DFT results

r²SCAN run on LaRhAl2 in Cmcm finished: unscreened free-carrier plasma energy ħω_p = 3.77 eV, lowest bare plasma energy over all polarisations = 3.55 eV, lowest bulk plasmon energy = 13.84 eV, negative of the ratio of the real to the imaginary part of the permittivity at 633 nm = 0.14, solar energy absorption of an opaque layer = 43 %, visible transmittance T_vis at a film thickness of 10 nm = 29 %
r²SCAN run on orthorhombic Co3Ta2 in Fdd2, no. 43 finished: 5d-projected local density of states at the Fermi level per eV per tantalum atom = 0.66, 3d-projected local density of states at the Fermi level per eV per cobalt atom = 0.88
r2SCAN+U+rVV10 run on monoclinic Cl6NiTl3 in P2_1/c, no. 14 finished: Ni spin moment magnitude (with SOC) = 1.56 Bohr magnetons, total m_s (with SOC) = 1.13 μB per formula unit
r²SCAN run on Cs3RbAu4 in Pmmm finished: ΔE_f = -0.34 eV per atom
r2SCAN+rVV10 run on tetragonal Br4CuIn in P-42c, no. 112 finished: calculated min. direct gap = 1.36 eV
r2SCAN+U run on monoclinic BrCeO4W in Pc, no. 7 finished: ΔE_f = -2.73 eV per atom
r2SCAN+rVV10 run on rhombohedral I6K2SbTl in R3, no. 146 finished: cell volume per atom = 45.3 Å3/atom
HSE run on orthorhombic Mn2O8Sr3Y in Amm2, no. 38 finished: calculated spin-resolved band gap (one channel) = 4.24 eV
r²SCAN run on hexagonal Ag3Bi in P6_3/mmc, no. 194 finished: ε″ (interband, 0.5 eV) = 64, ε″ (interband, 0.75 eV) = 55, ε″ (interband, 1 eV) = 57, ε″ (interband, 1.25 eV) = 40, ε″ (interband, 1.5 eV) = 24, ε″ (interband, 2 eV) = 19
r²SCAN run on monoclinic Li2NpPbS4 in P2/m, no. 10 finished: splitting between the top valence band and the next same-spin band = 0.10 eV
r²SCAN run on monoclinic O4TaZr in P2_1/c, no. 14 finished: total m_s (with SOC) = 0.24 μB per formula unit
r²SCAN run on Rb2U3NpO12 in R-3m finished: shortest Np–O bond length = 2.06 angstrom, shortest U–O bond length = 2.11 angstrom, shortest Rb–O bond length = 3.34 angstrom
r²SCAN run on tetragonal BCFeZr in P4/nmm, no. 129 finished: 2p orbital population per C atom (occupied states) = 3.3, centroid of the occupied C 2p PDOS (E_F = 0) = -4.08 eV
r²SCAN run on monoclinic Nb7P4 in C2/m, no. 12 finished: ε″ (interband, 0.5 eV) = 113, ε″ (interband, 0.75 eV) = 69, ε″ (interband, 1 eV) = 48, ε″ (interband, 1.25 eV) = 35, ε″ (interband, 1.5 eV) = 29, ε″ (interband, 2 eV) = 23
r²SCAN run on CuAl in C2/m finished: ε″ (interband, 0.5 eV) = 43, ε″ (interband, 0.75 eV) = 41, ε″ (interband, 1 eV) = 34, ε″ (interband, 1.25 eV) = 33, ε″ (interband, 1.5 eV) = 37, ε″ (interband, 2 eV) = 38
r2SCAN+rVV10 run on tetragonal AgBa2Bi3Pt4 in P-4m2, no. 115 finished: density = 11.9 g/cm³